First-principles data

Compound, Space group, Case, Functional, Remark, Result
Ni₂Al₃, P3̄m1, "point defect Si_Al, 2d Wyckoff site of Al", r2SCAN meta-GGA, not checked against measurements, "ΔEf relative to the most stable Si site (Ni-rich limit set by E_f = 0 for a native defect) 0.02 eV; ΔEf relative to the most stable Si site (Al-rich limit set by E_f = 0 for a native defect) 0.05 eV; formation energy relative to the most stable Si site, at the midpoint of the chemical potential range 0.02 eV"
3C-SiC, F-43m, "interstitial Si, 3C polytype, charge +1, spin 1/2, about Cs symmetry, nucleus: Si with 3 C at 1.75 to 1.95 Å and 4 Si at 2.14 to 2.48 Å, part of the defect and with the most spin", DD-PBE0 on HSE06 geometries, this charge is never the stable one; the state is in doubt; the isotropic part lacks core polarization, isotropic ²⁹Si hyperfine parameter A_iso -546 MHz; anisotropic ²⁹Si hyperfine constant b (A∥ = a + 2b) -45.6 MHz
MoCl₅···Si(OCH₃)(OSiH₃)₃ reactant complex leading to Mo(OSi(OSiH₃)₃)Cl₄ and CH₃Cl in the gas phase, -, doublet; second reactant: a molecular model of a methoxy group; surface modeled: silica, ωB97X-D3(BJ), -, d(Mo–Cl) for the bond broken by the reaction 2.30 Å; MBO of the Mo–Cl bond that breaks in the reaction 1.12; d(C–O) for the bond broken by the reaction 1.45 Å; MBO of the C–O bond that breaks in the reaction 0.81; d(Mo–O) for the bond formed by the reaction 2.27 Å; Mo-O MBO (bond formed on reaction) 0.23
CuAl₂, I4/mcm, "free-standing [001] NW (diameter 0.96 nm), 24 atoms/cell, cell formula Al₁₆Cu₈, 300 K, I ∥ wire axis", r2SCAN meta-GGA, not checked against measurements; partly reconstructed from the ideal cut; very sensitive to the Fermi level, Sharvin conductance 5.35 G₀; Sharvin conductance per unit area 0.577 ×10¹⁵ S/m²; ballistic conductance per unit area normalised by its bulk value 0.517; conductivity relative to bulk at the same constant relaxation time 0.318
NO/Ir(111), -, cell cross-section 1.03 nm^2, optB88-vdW//rev-vdW-DF2, -, "E_ads per adsorbate at 15.5 nm⁻² (average, negative = bound) -1.59 eV"
amorphous ternary oxide containing gallium and zinc in a mole ratio of 5 to 1, -, "Zn atom (bonded to 5 O; 3.56 Å from the defect) at an O vacancy (charge 0; the missing O was bonded to 2 Ga and 2 Zn; nearest metals Ga at 1.5 Å, Ga at 1.7 Å, Zn at 2.5 Å, Zn at 2.6 Å and Ga at 3.3 Å)", r2SCAN meta-GGA, not checked against measurements; a learned potential made the glass; with the core hole its sign may differ, "initial-state ΔBE(Zn 1s) vs. the Zn mean in the defect-free film 0.00 eV; Zn 1s BE shift (initial state only, same atom, defective minus pristine) -0.10 eV"
"HCl adsorbed on hydroxylated bixbyite Y2O3(111), with 3.1 bridging OH per nm²", -, "coverage 0.52 per nm², reacted: split into Cl (on Y) and H (on O), 1 Cl-H bond opened", ωB97M-V//r2SCAN+rVV10, not checked against measurements; other products may be lower, adsorption energy of the reacted state relative to the gas-phase molecule (negative if exothermic) -2.95 eV
pristine W(110), -, "tricarbonyl(trimethylenemethane)ruthenium adsorbed on a full inhibitor layer of acetylacetone (enol) (bound by Hacac → C5H7O2* + ½ H2; 2.7 per nm²), simulation cell cross-section 1.48 nm²", rev-vdW-DF2//r2SCAN+rVV10, not checked against measurements, non-dissociative adsorption energy (negative if bound) -0.40 eV
a-InGaZnO (In:Ga:Zn = 4:2:3), -, "O atom (bonded to 1 In, 2 Ga and 1 Zn; 2.89 Å from the defect) at an O vacancy (charge +2; the missing O was bonded to 2 In, 1 Ga and 1 Zn; nearest metals Ga at 2.1 Å, In at 2.4 Å, In at 2.5 Å, Zn at 2.7 Å and In at 3.0 Å)", LAK on r2SCAN geometries, such values missed their lab check; a learned potential made the glass, ¹⁷O QCC (C_Q) -1.68 MHz
SiCl4 adsorbed on Co/Si-terminated CoSi(100), -, -, detailed balance with unit sticking on rev-vdW-DF2, this method missed its lab check on binding energies, log10 k_des(200 °C) in s⁻¹ 9.9; log10 k_des(300 °C) in s⁻¹ 10.9; log10 k_des(400 °C) in s⁻¹ 11.5
anatase TiO₂(001) hydroxylated to 4.7 terminal OH groups/nm², -, "O atom (in C9H21O6Ti; bonded to C and Ti; accepting an H bond from O; one of 3 alike) of the adsorbed product of the step O-Ti(OiPr)3* + O3 → O-Ti(OiPr)2(OCMe2-OOOH)* (earlier: Ti(OiPr)4 binds at O-H and loses OiPr as iPrOH), coverage 0.78 × 10¹⁴ cm⁻²", HSE06 ΔSCF on r2SCAN+rVV10 geometries, "its lab check passed, but had no case like this; the real surface's full reconstruction is left out; the product may have lower forms", O 1s XPS binding energy referred to the vacuum level of the surface before adsorption and calibrated to a single measured peak 536.25 eV; O 1s CLS relative to the substrate component 0.49 eV
wurtzite AlN, -, "O_N-Hᵢ complex, charge +1, spin 1/2, about Cs symmetry, nucleus: Al with 4 N at 1.88 to 1.90 Å, 4.01 Å from the atom with the most spin", HSE06 hybrid DFT, this charge is never the stable one, aluminum-27 nuclear quadrupole coupling eQV_zz/h 1.92 MHz; EFG asymmetry parameter η 0.52; net spin within the atom's Voronoi cell 0.009 electrons; s-orbital spin population in the atom's PAW sphere 0.002 electrons; integrated p spin density inside the atomic PAW sphere 0.004 electrons; d-orbital spin population in the atom's PAW sphere 0.001 electrons
gas-phase dissociative electron attachment e⁻ + W(SiMe3)F5 → W(SiMe3)F4⁻ + F, -, -, r2SCAN-D4//ωB97X-D3(BJ), not checked against measurements, minimum energy thermochemically required for the reaction at 0 K 2.53 eV
(113)[11̄0] symmetric tilt GB in C11b-structure WSi₂, -, -, LAK + Landauer transport, "the same calculation in r2SCAN missed its lab check on pure metals' clean boundaries; sensitive to the cell, as the crystal has few channels", specific resistance 24.6 fΩ m²; R̄ 78.1 %; Landauer–Büttiker conductance per unit area 0.03179 ×10¹⁵ S/m²
acid dissociation [Si(C₆H₆O₇)(OH)₂(H₂O)] ⇌ [Si(C₆H₆O₇)(OH)₃]⁻ + H⁺ in water, -, "ligand, in any protonation state: citrate", ωB97M-V/SMD//B3LYP-D4 with no outer waters and a literature proton hydration energy, this method missed its lab check; the method's mean absolute error on like measurements is 4.1 log units, pK_a at 25 °C -1.9; ΔG°_rxn(25 °C) -11.1 kJ mol⁻¹
one added water molecule (whole or as two hydroxyls) in amorphous In-Ga-Zn oxide (In:Ga:Zn = 10:1:1), -, "at a site beside a void where it rests at charge 0 as two hydroxyls, with O bonded to In at 2.18 Å, In at 2.29 Å, In at 2.45 Å, and O bonded to Zn at 2.07 Å, In at 2.29 Å, In at 2.44 Å, Fermi level at the conduction band minimum, against water vapour", DD-PBE0, "a learned potential made the glass; not checked against measurements, and a related check on crystals missed; without dispersion; one site in one model; includes a lasting rearrangement of the glass", formation energy at charge 0 -1.23 eV
bixbyite In2O3, Ia-3, "interstitial Fe, charge +2, 4 unpaired electrons, no free-carrier scattering, 1e20 defects/cm³", r2SCAN + T-matrix and Boltzmann transport, "this method missed its lab check on dopants that give free carriers; the defect's scattering is probably a little low; leaves out scattering by the defect's spin or reorientation; may not be converged in the phonon mesh; rough, as an atom is too loosely held to be harmonic", lattice thermal conductivity reduction at 300 K 41 %; thermal resistivity increment ΔW (300 K) 51 m K/kW
HfZrO4, Pc, "Al on Hf's site next to F on O's site, an ordered alloy, in its lowest form at each charge", DD-r2SCAN, the supercell may bias an open shell's anisotropy; not checked against measurements, "biaxial strain coefficient of the formation energy ((001) plane, tensile strain positive) in charge state -1, Fermi energy at the valence-band maximum -13 meV/%; slope of defect formation energy vs. tensile strain, uniaxial stress along [100], charge -1, Fermi level at the valence band edge -2 meV/%"
2×1-reconstructed clean Si(001), -, "reaction PH3(g) → PH2* + H* (dissociative adsorption; PH2 goes to the Si atom and H to the Ge atom) at the two atoms of one dimer (bare Si and bare Ge), periodic surface cell, 2.36 nm²", HSE06-D3(BJ)//r2SCAN+rVV10, not checked against measurements, precursor-state adsorption energy before reaction (negative = bound) -1.48 eV; E(product) − E(separated reactants) -2.00 eV
(101̄4) facet of NiCl₂, -, "reaction Ni* + 2 Cl* + H2O(g) → Ni vacancy + NiCl(OH)(g) + HCl(g) at a top Ni atom (originally bonded to 5 Cl), 1.44 nm^2 surface supercell", rev-vdW-DF2//r2SCAN+rVV10, r2SCAN+rVV10 missed its lab check on which materials etch, overall reaction energy per removed atom 3.46 eV
"freestanding HfO₂ membrane with (112) faces and 8 cation layers, derived from the tetragonal P42/nmc polymorph", -, "2 oxygen per 36 Å² of each face exchanged for 2 fluorine apiece, indices for lattice parameters 3.6, 3.6 and 5.2 Å", r2SCAN+rVV10, not checked against measurements; it may have no barrier to the lower form; only metastable, cation layer 7–8 spacing change vs. bulk (layer 1 on the higher-E_vac side) -5.2 %
Au, Fm3̄m, point defect Sb_Au, r2SCAN + defect scattering theory, -, residual resistivity per atomic percent in the dilute limit 6.50 μΩ cm per at.%
a shorted capacitor of polar (Pca21) Hf0.5Zr0.5O2 (111) between Ru(0001) electrodes, -, "6 cation planes thick, ordered alloy, hcp Ru strained to fit the film, abrupt single-domain model, polarization counted from cubic fluorite, polarized from bottom to top, with one added H atom in the bottom electrode, one per 45 Å², neutral cell", r2SCAN+rVV10, not checked against measurements, distance from the added H to the nearest Ru (after relaxation) 1.81 Å
bare hexagonal La2O3(0001), -, "reaction Hf(NMe2)4 → Hf(NMe2)3* + NMe2* (dissociative adsorption), periodic surface cell, 1.20 nm²", RPBE//r2SCAN+rVV10, r2SCAN+rVV10 missed its lab check on barriers; the saddle may be that of another motion, activation barrier relative to the adsorbed state 0.56 eV; transition state energy with respect to the isolated reactants 1.06 eV; reverse barrier 0.11 eV; max(Ej − Ei) over all states i and later states j of the reaction path 1.06 eV